Computed values

monoclinic Mg<sub>2</sub>HgS<sub>3</sub> in Cc, No. 9
functional: DFT (PBEsol)
ΔE<sub>f</sub>: -1.0 eV per atom

cubic gallium vanadate in Fd-3m, No. 227
functional: DFT (PBEsol)
ΔE<sub>f</sub>: -2.0 eV per atom

trigonal AlGeTe<sub>3</sub> in P-31m, No. 162
functional: rVV10
ΔE<sub>f</sub>: -0.2 eV per atom

orthorhombic Sn<sub>2</sub>GeSi in Pmm2, No. 25
functional: DFT (PBEsol)
ΔE<sub>f</sub>: 0.1 eV per atom

rhombohedral Mg<sub>2</sub>Zn<sub>3</sub>SSe<sub>4</sub> in R3m, No. 160
functional: DFT-LDA
ΔE<sub>f</sub>: -0.9 eV per atom

trigonal Hf<sub>2</sub>SnS<sub>3</sub>Se<sub>3</sub> in P3m1, No. 156
functional: r2SCAN meta-GGA
remark: doubtful: it includes the strain energy of another functional's geometry
ΔE<sub>f</sub>: -1.3 eV per atom

tetragonal Ta<sub>8</sub>Pd in I4/mmm, No. 139
functional: PET-MAD-S 1.6 (machine-learned potential)
ΔE<sub>f</sub>: -0.1 eV per atom

rhombohedral FrNS<sub>3</sub> in R3m, No. 160
functional: r2SCAN meta-GGA
ΔE<sub>f</sub>: -0.1 eV per atom

SiGe2P3 in P-1
functional: r2SCAN+D3(BJ)
ΔE<sub>f</sub>: -0.1 eV per atom

hexagonal Cu<sub>5</sub>Ag in P-6m2, No. 187
functional: r2SCAN meta-GGA
ΔE<sub>f</sub>: 0.1 eV per atom

monoclinic Rb<sub>2</sub>Pb<sub>2</sub>S<sub>3</sub> in C2/m, No. 12
functional: r2SCAN+SOC
ΔE<sub>f</sub>: -0.9 eV per atom

CuAlSeS in Pm
functional: optPBE-vdW
ΔE<sub>f</sub>: -0.7 eV per atom

La4SeO in Cm
functional: SCAN+rVV10
remark: doubtful: it includes the strain energy of another functional's geometry
ΔE<sub>f</sub>: -1.6 eV per atom

MgZn4S4Se in R3m
functional: vdW-DF-cx
ΔE<sub>f</sub>: -1.0 eV per atom

monoclinic Sn<sub>2</sub>ZnO<sub>3</sub> in C2/m, No. 12
functional: MACE-MPA-0 (machine-learned potential)
ΔE<sub>f</sub>: -1.2 eV per atom

orthorhombic Ti<sub>5</sub>Ru in Cmmm, No. 65
functional: r2SCAN meta-GGA
ΔE<sub>f</sub>: -0.3 eV per atom